DFT results

r2SCAN meta-GGA predicts that Sr4Mg6F19 (I23) has a first moment of the normalized strontium partial phonon density of states of 103 cm^-1, a first moment of the normalized magnesium partial phonon density of states of 357 cm^-1 and a first moment of the normalized fluorine partial phonon density of states of 265 cm^-1.